Computed values

Formula  Symmetry  Theory  Remark  Highest phonon wavenumber at q = 0 (without LO–TO splitting) [cm-1]
trigonal ordered Cd0.5Hg0.5Se0.5Te0.5  #156  PET-MAD-S 1.6 (machine-learned potential)  without LO-TO splitting  170